Simulation summary

rev-vdW-DF2 gives S4SnTe [P2/m, No. 10] a calculated E_g (direct) of 1.153 eV.
r2SCAN meta-GGA predicts that Ru2Y3Zn4 [C2/m, No. 12] has a shortest Y–X distance (X in the first shell) of 2.865 Å and a longest center-to-vertex distance in the Y coordination polyhedron of 3.781 Å.
DFT (PBEsol) gives B4Ca2GaIn3O14 [R3, No. 146] a CBM effective mass of 0.66 m_0.
PET-MAD-S 1.6 (machine-learned potential) predicts that Ag10AuPt [Cm, No. 8] (-0.8% [010] uniaxial strain) has a V/N of 17 Å3/atom.
SevenNet-0 (machine-learned potential) gives Yb2H3Br [P-3m1] a formation energy per atom of -1.1 eV per atom.
r2SCAN meta-GGA predicts that CePd2Zn3 [P6/mmm, No. 191] has a V/N of 17 Å3/atom.
mBJ predicts that Rb2MoOCl5 [I4mm] (+1% biaxial strain in the (110) plane) has a total magnetic moment per atom of 0.1 Bohr magnetons per atom.
r2SCAN meta-GGA gives AuInSn [P4mm] (at 4 GPa) (remark: doubtful: the k-mesh, or the interpolation on it, may be too coarse) a lattice constant a of 3.262 Å and a lattice constant c of 12.35 Å.
DFT (PBEsol) predicts that Co3Ta [I4/mmm, No. 139] has a total magnetic moment per atom of 0.5 Bohr magnetons per atom.
DFT (PBEsol) gives Sc3Ir2Zn [P4/mmm] (remark: without LO-TO splitting) an ω_max(Γ) of 323 cm^-1.
DFT (PBEsol) gives Ir2NiOsTa2Zn2 [C222, No. 21] (ordered C222 structure) (remark: doubtful) a configurational energy (P-4m2 ordering taken as zero) of 3.712 meV atom⁻¹.
PBEsol+DMFT gives FeB-type BMn [Pnma, No. 62] (ε_biax = -0.75% in the (010) plane) a largest screened d-shell local moment in the paramagnetic phase of 1.211 μB, a largest instantaneous d-shell magnetic moment of 2.215 μB and a ratio of the quasiparticle effective mass to the band mass of 2.959.